DFT results

a (110)-oriented ErBiO3 surface in #73 was studied in r²SCAN+rVV10, where its surface energy equals 0.86 J/m2.
Within r²SCAN, Fe7Co4Ga in #12 is found to have a magnetic moment of 2.15 μB/atom.
Ag4SnSe4 in Cmcm was studied in r²SCAN+rVV10, where its formation energy equals -0.18 eV/atom.
Zn2SnSe4 in #82 was studied in r²SCAN, where its magnetic moment equals 0.00 μB/atom.
wolframite InTaO4 in P2/c was studied in DD-RSH-CAM with spin-orbit coupling, where its computed excess of the least direct gap over the band gap by DD-RSH-CAM equals 0.17 eV.
Nb2VC2 in C2/m was studied in r²SCAN, where its density equals 7.09 g/cm³, its energy above competing phases equals 34 meV/atom, its cohesive energy equals 7.15 eV/atom and its states at Fermi level equals 0.41 per eV per atom.
Within r²SCAN+U+rVV10, Ca6MoO8 in Fm-3m is found to have a density of 3.66 g/cm³ and an energy above competing phases of 18 meV/atom.
Within r²SCAN, ordered Zr0.5Ti1.5Ge in #107 is found to have a formation energy of -0.72 eV/atom.